Within DFT (r2SCAN), Co$_4$WZr (F-43m, no. 216) is found to have a maximum local moment m$_{max}$ of 1.62 μB, a magnetization of 0.99 T, a magnitude of the spin polarization at the Fermi level of 25 % and a min(E$_{non}$-FM) − E$_{FM}$ of 79 meV per magnetic atom.
Within DFT (r2SCAN), CsCu4P2 (R-3m) is found to have a shear modulus G of 28 GPa and a modulus of elasticity of 75 GPa.
Within DFT (r2SCAN), WTi$_2$O (P4/nmm, no. 129) is found to have a net spin moment of 0.00 μB/atom.
Cu$_3$Bi$_2$Cs$_3$O$_6$ (R-3m, no. 166) was studied in hybrid DFT (HSE06), where its theoretical E$_{gap}$ equals 2.44 eV.
Within DFT (r2SCAN), Ti$_9$Si$_{12}$Se$_2$S (Pmmn, no. 59) is found to have an elongation ratio of the Wulff shape of 1.08, a degree of flatness of the equilibrium particle shape of 5.21, a Wulff area ratio A$_{hkl}$/A$_{total}$ for the dominant form of 72 %, an average surface energy γ$_{avg}$ of the Wulff particle of 0.61 J/m², a formation energy of a 5 nm nanoparticle of -0.645 eV/atom and a sphericity of the Wulff shape of 0.60.
Within DFT (r2SCAN), AlFe$_7$B$_6$ (Amm2, no. 38) is found to have a ρ of 6.24 g/cm³, a formation energy ΔE$_{cp}$ relative to the most competing phases of 101 meV per atom, a cohesion energy of 5.42 eV/atom and a density of states at the Fermi level of 0.39 per eV per atom.
NbO$_5$P (Pca2$_1$, no. 29) was studied in DFT (r2SCAN), where its incompressibility equals 56 GPa.
Pt$_5$ThSi (P4/mmm, no. 123) was studied in DFT (r2SCAN), where its net spin moment equals 0.00 μB/atom.